With DFT-HSE06, we obtain for LiBr2F (P4/mmm, #123) (remark: doubtful: the step to a band edge, which was taken from another method's bands, may not hold here) a computed smallest valence-to-conduction band gap at the same k-point of 1.347 eV.
Calculations on Hf2Ge3O10 (C2/m, #12) with HSE06@PBE yield a computed smallest valence-to-conduction band gap at the same k-point of 3.161 eV.
Calculations on Mn2Sr3O5Br2 (I4/mmm, #139) with MACE-MPA-0 (machine-learned potential) (remark: doubtful: it relaxed to a cell whose proportions differ from the given one's by over 8%) yield a B0 of 30 GPa.
Calculations on Al4GaP4As (R3m, #160) with r2SCAN+D4 yield a computed smallest valence-to-conduction band gap at the same k-point of 2.313 eV.